DFT results

crystal, symmetry, case, theory, remark, result
solid PbF2, Fm-3m, etch reaction PbF2(s) + PMe3(g) → PbF2(PMe3)(g), HSE06-D3(BJ)//r2SCAN+rVV10, only r2SCAN+rVV10 has a lab check's verdict, energy change of the overall reaction per etched atom 1.45 eV
excess In atom in non-crystalline HfO2, -, "q = +3 e, averaged over the simulation cells", r2SCAN, not checked against measurements; a learned potential made the glass; a lower path may be missing, barrier to diffuse 10 Å from its lowest-energy site 3.75 eV
the gas-phase dissociative electron attachment e⁻ + CrCp(CO)(NO) → CrCp(CO) + NO⁻, -, -, ωB97M-V//ωB97X-D3(BJ), not checked against measurements; spin-contaminated, 0 K thermochemical threshold energy 1.65 eV
RuCl2(CO)3 adsorbed on Ru/Si-terminated CsCl-type RuSi(110) precovered with 14.4 Si per nm², -, 0.97 nm² cell, rev-vdW-DF2, the surface itself rearranges, net Bader charge of the adsorbate -0.72 e; adsorption-induced work function shift Δφ 0.70 eV; highest harmonic vibrational frequency of the adsorbate 2075 cm⁻¹
Y2O3 in non-crystalline form, -, "one N2 molecule, most stable site in a single supercell, center 1.99 Å from the nearest unperturbed host atom, shortest guest–host distance d(N–Y) = 2.56 Å, static", r2SCAN+rVV10, a learned potential made the glass; bonds of the glass change, highest harmonic frequency of the guest (host atoms fixed) 2400 cm⁻¹; 2nd highest harmonic frequency of the guest (host atoms fixed) 290 cm⁻¹; 3rd largest harmonic wavenumber of the guest species with the host immobilized 260 cm⁻¹; 4th highest harmonic normal-mode frequency of the gas species with the glass network fixed 220 cm⁻¹; 5th highest harmonic normal-mode frequency of the gas species with the glass network fixed 180 cm⁻¹; 6th highest harmonic normal-mode frequency of the gas species with the glass network fixed 150 cm⁻¹
"Si(100)-(2×1), with one Br on each dimer atom", -, "one impact of a neutral 25 eV Kr atom, incident along the normal, on a line that passes 0.93 Å from Br 2.1 Å above the top and 0.70 Å from Si at the top, slab at 0 K, at the moment of the greatest force on the projectile", RPBE on r2SCAN geometries, "not checked against measurements; one trajectory, not a mean", potential energy referenced to the undisturbed surface and a distant projectile 10.93 eV
romarchite (SnO), -, "N_O–V_O pair, charge -1, C1 but nearly C2 symmetry, local vibrational mode: the only one", HSE06 at r2SCAN's lattice, "its lab check passed, but had no case like this; may lie within the host's longitudinal optical band", ν_harm 564 cm⁻¹
rutile SnO2, -, "Os_Sn, charge +1, spin 3/2, about D2h symmetry, nucleus: Sn with 6 O at 2.05 to 2.13 Å, 3.74 Å from the atom with the most spin, mean of 4 alike", HSE06, the isotropic part lacks core polarization, smallest-magnitude principal value of the ¹¹⁹Sn hyperfine tensor -19.1 MHz; intermediate-magnitude principal component of the tin-119 hyperfine interaction -19.1 MHz; largest-magnitude principal value of the ¹¹⁹Sn hyperfine tensor -23.7 MHz